First-principles data

Crystal & Symmetry & System & Theory & Remark & Result \\
\hline
monoclinic ZrO2 & P21/c & Cr on Zr's site, net spin 3 μB at charge -1 and 4 μB at charge -2 & DD-r2SCAN & one vibration describes it poorly; such values missed their lab check & dimensionless Huang–Rhys coupling constant S for the defect relaxing in charge state -1 from its charge -2 geometry 56; effective vibrational quantum ħΩ at charge -1 along the generalized coordinate Q between charge states -1 and -2 36 meV; dimensionless Huang–Rhys coupling constant S for the defect relaxing in charge state -2 from its charge -1 geometry 48; effective vibrational quantum ħΩ at charge -2 along the generalized coordinate Q between charge states -1 and -2 22 meV \\
(0001) face of wurtzite-structure ZnO after hydroxylation, carrying 5.6 OH bridges per nm² & - & surface Zn atom (bonded to 4 O; 1.2 Å below the adsorbate-free surface's top heavy atom; one of 3 alike) beside the adsorbed product of the step O-H* + GaMe3 → O-GaMe2* + CH4, surface coverage 0.92 nm⁻² & r2SCAN+rVV10 & the slab has an unscreened polarization field; the product may have lower forms & Zn-O bond length (min) 1.96 Å; largest bond length d(Zn–O) 2.06 Å \\
gas-phase reaction P(CF3)Cl2 → PCl2 + CF3 & - & - & PBE0-D3(BJ) & - & interatomic distance from phosphorus to the carbon atom of the leaving ligand in the reactant 1.909 Å; summed Wiberg-Mayer bond order to the departing ligand 0.84; reciprocal of the compliance constant of the bond that breaks 240 N/m; QTAIM charge of the leaving ligand in the reactant -0.49 e; unrelaxed electronic dissociation energy 264 kJ/mol \\
amorphous SiO2 with 4.1 OH per nm² & - & reaction O-H* + Si2H6 → O-SiH2(SiH3)* + H2 (first ligand exchange), 1.45 nm² cell & HSE06-D3(BJ)//r2SCAN+rVV10 & one patch of a glass that a learned potential made & calculated band gap of the thin slab before the reaction step (surface states included) 7.32 eV; E_HOMO − E_vac of the slab before the reaction step -9.09 eV; slab LUMO energy relative to vacuum before the reaction step -1.78 eV; calculated transition-state bandgap of the thin slab with surface states included 5.07 eV; calculated energy gap of the reacted thin slab including surface states once any gaseous product has left 6.35 eV; post-reaction HOMO level of the slab relative to E_vac (any gaseous by-product removed) -8.05 eV \\
gas-phase ligand exchange Rh(CH2CHCHCH2)Cp + AlCl3 → Rh(CH2CHCHCH2)Cl + AlCpCl2 & - & - & ωB97X-D3(BJ) & - & length of the newly formed Rh–Cl bond in the first product 2.24 Å; first-product Mayer bond order for the newly created Rh–Cl bond 0.85; q_Hirshfeld(Rh) in product 1 0.33 e; Al-C distance (new bond, second product) 2.19 Å; Mayer bond order (MBO) of the newly formed Al–C bond in the second product 2.18; net charge on Al in the second product from Hirshfeld population analysis 0.46 e \\
SiO2 on the polar faces of GaN & - & N atom (bonded to 4 Ga at 1.94 to 2.05 Å; 2.0 Å from the defect's centre; 1.2 Å into the GaN from the interface at the Ga face (0001) of GaN) at a Ga dangling bond (backed by three N) (charge 0; spin moment 1 μB; 0.6 Å into the GaN from the interface at the Ga face (0001) of GaN) in a stack & HSE06 ΔSCF & atoms' shifts narrowly missed their lab check; one small model of the interface; the mean of any spin-split line & N 1s core-level shift relative to the same atom in the defect-free structure -0.07 eV \\
amorphous Si3N4 with 4.3 NH2 and 4.3 NH per nm² & - & surface N atom (bonded to 3 Si; 3.7 Å below the adsorbate-free surface's top heavy atom) beside intact adsorbed Mo(NMe2)4, coverage 0.86 per nm² & HSE06 ΔSCF on r2SCAN+rVV10 geometries & its lab check passed, but had no case like this; one small patch, and a learned potential made the glass; the surface is metastable, as it has a lower form; partly dissociated, with a bond stretched by over 18%; a bond of the surface opens & nitrogen 1s ionisation energy referred to the adsorbate-free surface's vacuum level after calibration against a single measured line 401.31 eV; N 1s relative binding energy (substrate line set to zero) 0.24 eV \\
clean W(110) & - & reaction Hf(MeCp)2Me(OMe) → C14H19HfO* + H* (by C-H scission; Hf(MeCp)2Me(OMe) = methoxo(methyl)bis(methylcyclopentadienyl)hafnium) at a full inhibitor layer of ethanol (bound by EtOH → C2H5O* + ½ H2; 6.7 per nm²), in-plane cell area 1.48 nm² & optB88-vdW//r2SCAN+rVV10 & not checked against measurements; an unconfirmed saddle; its electronic state is in doubt; the inhibitors move aside, over an unknown barrier & ΔE_TS (vs. separated reactants) 2.11 eV; activation energy E_a referenced to the adsorbed state 3.07 eV; transition-state destabilization by the inhibitor (positive if raised), inhibited minus uninhibited surface at their respective best sites 4.35 eV \\
first intermediate in the aqueous cleavage of the Hf-N bond of Hf(OH)3-NH2 (a cluster model of the oxidised surface of a nitride of Hf) by HF2⁻ & - & 3 further explicit waters, etchant at 1 mol/L, a path on which the metal first binds the new group; at this point: with the bond whole and a new group other than water on the metal & B3LYP-D4/C-PCM & - & Hf-N bond distance (bond to the leaving group) 2.411 Å; Hf–F distance to the incoming group 2.026 Å; angle subtended at the central atom by the added group and the leaving group 81 degrees \\
diamond cubic Si & - & defect pair of the H interstitial and the H interstitial, charge 0, nearly D2d symmetry, local vibrational mode: the highest of 4, mainly a stretch of H-H & RPBE at r2SCAN's lattice & - & harmonic frequency calculated in the 64-atom host supercell with one k-point 3679 cm⁻¹ \\
the gas-phase ion-pair formation e⁻ + Te(NCO)2 → Te(NCO)⁺ + NCO⁻ + e⁻ & - & - & r2SCAN-D4//ωB97X-D3(BJ) & not checked against measurements & thermodynamic threshold energy at 0 K 7.67 eV \\
otherwise clean (10-10)-oriented Al0.5Ga0.5N surface & - & reaction H* + H* → H2(g) (recombinative desorption) at two bonded surface atoms (Ga-H and N-H), in-plane supercell area 1.27 nm² & RPBE//r2SCAN+rVV10 & not checked against measurements; one random arrangement of the alloy & reaction energy with products at infinite separation 1.57 eV; energy of reaction to the adsorbed products (desorption not included) 1.61 eV; desorption energy of the gas-phase product -0.04 eV \\
amorphous HfO2 film surface with an areal OH density of 6.7/nm² & - & reaction MoO2Cl2 → MoO2Cl* + Cl* at a full inhibitor layer of aniline (bound by aniline + OH* → C6H6N* + H2O; 4.2 per nm²), in-plane cell area 1.19 nm² & rev-vdW-DF2//r2SCAN+rVV10 & not checked against measurements; in the adsorbed product the ligand only bridges to the surface; one patch of a glass that a learned potential made & reaction energy to the adsorbed products, relative to the separated reactants 0.57 eV \\
[Sn(C3H2O4)(OH)2(H2O)2] species in an aqueous medium & - & octahedral, singlet, ligand bound by 2 carboxyl O; ligand, in any protonation state: malonate & ωB97M-V/SMD//B3LYP-D4 with 12 explicit outer waters & - & net intrinsic atomic orbital charge of the outer-sphere water molecules 0.20 e \\
interstitial O in amorphous In-Ga-Zn oxide (In:Ga:Zn = 1:3:6) & - & at a site where it rests at charge 0 as a peroxide ion, with O bonded to Zn at 1.96 Å, Zn at 1.98 Å, and O bonded to Zn at 2.01 Å, Zn at 2.07 Å, Fermi level at the conduction band minimum, against ½O2 & HSE06 (relaxed in HSE06) & a learned potential made the glass; not checked against measurements, and a related check on crystals missed; one site in one model & formation energy of the defect in the -1 charge state -0.12 eV; formation energy of the defect in the -2 charge state -1.51 eV \\
CuAu-I ordered InGaAs2 & - & defect pair of Si on the Ga site and a vacant In site, ordered alloy, lowest-energy configuration for each charge state & DD-r2SCAN & not checked against measurements & minimum principal component of the elastic dipole tensor for q = 0 (positive = expansive) -14.9 eV; median of the three elastic dipole tensor eigenvalues for the defect with charge 0 (positive when the crystal tends to expand) -12.7 eV; highest principal component of the elastic dipole tensor, P_max (charge state 0, positive for expansion of the host) -5.4 eV \\
Ru(10-11) with adsorbed CH2CHCHCH & - & - & rev-vdW-DF2 & this method missed its lab check & E_f (vs. CH4(g), H2(g)) 2.34 eV \\
Co segregant at the Ta-terminated Rh(111)/WC-type TaN(0001) coincidence interface & - & substitutional on Rh (1.3 Å from the interface plane, one solute per 1.00 nm²), 16:13 commensurate cells, misorientation 13.9°, TaN strains 1.5% and 1.5% & r2SCAN & not checked against measurements; an idealized interface, with no sites tried inside the TaN & solute segregation energy, referenced to a substitutional site in bulk Rh (negative values favour segregation) 0.06 eV \\
reaction NiCp(NO)* → Ni(Cp)* + NO* on Ni/Si-terminated NiSi(010) (axes b < a < c) & - & - & harmonic transition-state theory on optB88-vdW//rev-vdW-DF2 & the same calculation in rev-vdW-DF2 missed its lab check on barriers & log10 of the forward rate constant in s⁻¹ at 200 °C 10.0; log10 of the forward rate constant in s⁻¹ at 300 °C 10.5; log10 of the forward rate constant in s⁻¹ at 400 °C 10.9; 300 °C reverse rate constant per site at unit coverages, log10(k/s⁻¹) 6.2; log10 of the reaction probability per incident gas molecule at 300 °C 0.0 \\
reaction of Ge(OH)3-OH with HF in water that breaks the Ge-O bond & - & 3 additional explicit water molecules, 1 M etchant, associative mechanism & ωB97M-V/C-PCM//B3LYP-D4 & this method missed its lab check & Δ‡G at 25 °C (greatest increase from the reactants or any preceding local minimum) 40.8 kJ/mol; base-10 logarithm of the per-bond Eyring rate in s⁻¹ at 25 °C and an etchant concentration of 1 mol L⁻¹ 5.6 \\
Si0.5Ge0.5(100)-(2×1), with one F on each dimer atom & - & etch step (*Si)GeF3 + HF(g) → *SiH + GeF4(g) (HF breaking the last Ge-Si back bond; once the site has reacted with 2 F2), at a site where one Ge atom starts bonded to F at 1.70, F at 1.74, F at 1.75, Si at 2.38 Å, 1.22 nm² cell & transition-state theory on ωB97M-V//r2SCAN+rVV10 & r2SCAN+rVV10 missed its lab check on barriers; one random arrangement of the alloy & log10 of the pseudo-first-order rate constant in s⁻¹ per free site, from the gas at 1 Torr and 25 °C -29.8; log10 of the pseudo-first-order rate constant in s⁻¹ per free site, from the gas at 1 Torr and 250 °C -15.9; log10 of the pseudo-first-order rate constant in s⁻¹ per free site, from the gas at 1 Torr and 600 °C -8.3; log10 k_ads→TS (s⁻¹) at 25 °C, adsorbed state as reactant -24.8; log10 k_ads→TS (s⁻¹) at 250 °C, adsorbed state as reactant -8.8; log10 k_ads→TS (s⁻¹) at 600 °C, adsorbed state as reactant -0.3 \\
tetragonal ScCu2 & I4/mmm, no. 139 & orientation-averaged, single crystal, diffuse surface scattering (p = 0) & r2SCAN + a Boltzmann size-effect model & not checked against measurements; its bulk resistivity comes from a calculation that missed its lab check & square-wire resistivity at 295 K and 5 nm linewidth 41.4 μΩ cm; square-wire resistivity at 295 K and 10 nm linewidth 26.9 μΩ cm; square-wire resistivity at 295 K and 20 nm linewidth 19.6 μΩ cm; square-wire resistivity at 295 K and 50 nm linewidth 15.3 μΩ cm \\
As DB [one Al, one Ga, one In back-bonded] near the Al2O3/As-terminated In0.5Ga0.5As(001) interface & - & 1.1 Å into the In0.5Ga0.5As from interface 1, the upper As-terminated (001) face of In0.5Ga0.5As against Al2O3, total charge +1, reaction: As-H → bare As + H in a nearby bond & HSE06 & one path at one site in one model; the bonds that change differ from those named; may include a change elsewhere in the stack; not checked against measurements & reverse barrier 0.69 eV \\
iron-doped tetragonal ZrO2 (space group P42/nmc) with Fe on 12.5% of its cation sites and compensating vacancies on 3.12% of its O sites & - & zero pressure, one Zr28Fe4O62 SQS & PBEsol & not checked against measurements; the tetragonal cell is distorted, and is tetragonal only on average & smallest pseudocubic lattice constant 5.059 Å; middle pseudocubic lattice parameter 5.097 Å; length of the longest pseudocubic cell edge 5.139 Å \\